When Ni₂PtRuSi₄ in Pm is calculated with LDA, the density of states within about 0.2 eV of the Fermi level is 0.286 states/eV per atom.
We ran LAK on GeSiW in Cmcm ((010) plane strained biaxially by +2%, remaining dimensions unchanged) (remark: doubtful) and found that its density of states within about 0.2 eV of the Fermi level is 0.094 states/eV per atom.
We ran SCAN on NbNi₂Zr in Pm and found that its density of states within about 0.2 eV of the Fermi level is 0.951 states/eV per atom and its mean Fermi velocity is 2.089 10⁵ m/s.
We ran r2SCAN on Nb2C in P-3m1 (+2.4% biaxial strain in the (0001) plane) and found that its density of states within about 0.2 eV of the Fermi level is 0.388 states/eV per atom.
We ran PBEsol on CSiZr₂ in Pmc2₁ and found that its density of states within about 0.2 eV of the Fermi level is 0.241 states/eV per atom.
When Hf₂S₂SeTe in P3m1 is calculated with rev-vdW-DF2, the density of states within about 0.2 eV of the Fermi level is 0.341 states/eV per atom.
When CuNi₂Sn in F-43m (P = 6 GPa) is calculated with LDA, the density of states within about 0.2 eV of the Fermi level is 0.509 states/eV per atom and the mean Fermi velocity is 6.575 10⁵ m/s.
When C₅Ta₃VW in Imm2 is calculated with PBE, the density of states within about 0.2 eV of the Fermi level is 0.447 states/eV per atom.
When AgTa in P4/nmm (same cell size and shape as ZrAg) is calculated with PBEsol, the density of states within about 0.2 eV of the Fermi level is 0.875 states/eV per atom and the mean Fermi velocity is 3.973 10⁵ m/s.
We ran PBE+D3(BJ) on 1T-vanadium disulfide (same cell size and shape as TaS₂) (remark: doubtful) and found that its density of states within about 0.2 eV of the Fermi level is 0.455 states/eV per atom and its spin polarisation near the Fermi level is 32.92 %.
When Co₃Cu in P-3m1 ((11-20) plane strained biaxially by +1.5%, remaining dimensions unchanged) is calculated with PBEsol, the density of states within about 0.2 eV of the Fermi level is 0.786 states/eV per atom, the spin polarisation near the Fermi level is -58.60 %, the largest spin moment on one atom is 1.585 μB, the energy relative to the unstrained cell is 7.235 meV/atom and the mean in-plane stress, positive in tension is 7.017 GPa.
When Cu3Au-type Ni₃Pt (P = 8 GPa) is calculated with PBEsol, the density of states within about 0.2 eV of the Fermi level is 1.591 states/eV per atom, the spin polarisation near the Fermi level is -65.39 % and the largest spin moment on one atom is 0.694 μB.
When MnNi in R-3m (biaxially strained by -1.5% in the (0001) plane) is calculated with PBE, the density of states within about 0.2 eV of the Fermi level is 1.559 states/eV per atom and the mean Fermi velocity is 2.938 10⁵ m/s.
We ran LAK on Rh in Fm-3m (at 6 GPa) and found that its density of states within about 0.2 eV of the Fermi level is 1.310 states/eV per atom and its mean Fermi velocity is 6.098 10⁵ m/s.
When a 2D slab of Se₆TaTiZr (same cell size and shape as HfZrTaSe₆) is calculated with LDA (remark: doubtful), the density of states within about 0.2 eV of the Fermi level is 0.515 states/eV per atom.
When HfTiSe2Te2 in P3m1 (-1.5% biaxial strain in the (0001) plane, other dimensions held) is calculated with rev-vdW-DF2, the density of states within about 0.2 eV of the Fermi level is 0.311 states/eV per atom, the energy relative to the unstrained cell is 4.169 meV/atom and the mean in-plane stress, positive in tension is -1.764 GPa.
When ordered In₀.₇₅Ga₀.₂₅P in I-43m is calculated with LDA, the density of states within about 0.2 eV of the Fermi level is 0.373 states/eV per atom.
We ran PBE on barium iron niobate in P4/mmm (biaxially strained by -1.5% in the (001) plane) (remark: not the ground state) and found that its density of states within about 0.2 eV of the Fermi level is 0.227 states/eV per atom, its spin polarisation near the Fermi level is -53.51 %, its largest spin moment on one atom is 3.537 μB, its energy relative to the unstrained cell is 6.227 meV/atom and its mean in-plane stress, positive in tension is -4.691 GPa.
When CuO₂Ti in R-3m is calculated with r²SCAN+rVV10, the density of states within about 0.2 eV of the Fermi level is 0.560 states/eV per atom and the mean Fermi velocity is 3.014 10⁵ m/s.
We ran PBEsol on TiNb4C2N3 in R-3m (at 7.5 GPa) and found that its density of states within about 0.2 eV of the Fermi level is 0.382 states/eV per atom.
When YAl2Si2 in P-3m1 is calculated with PBEsol, the density of states within about 0.2 eV of the Fermi level is 0.324 states/eV per atom.
We ran PBEsol on Co3Fe in Pm-3m and found that its density of states within about 0.2 eV of the Fermi level is 1.115 states/eV per atom, its mean Fermi velocity is 3.157 10⁵ m/s, its spin polarisation near the Fermi level is -53.64 %, its shear modulus (Hill average) is 97.42 GPa, its Young's modulus (Hill average) is 255.7 GPa and its elastic constant C11 is 296.3 GPa.
We ran PBEsol on NaCl-type indium antimonide (-0.5% [111] uniaxial strain) (remark: doubtful: the k-mesh, or the interpolation on it, may be too coarse) and found that its density of states within about 0.2 eV of the Fermi level is 0.618 states/eV per atom and its mean Fermi velocity is 10.11 10⁵ m/s.
When Ge₂LaNi₂ in I4/mmm is calculated with r2SCAN, the density of states within about 0.2 eV of the Fermi level is 0.777 states/eV per atom.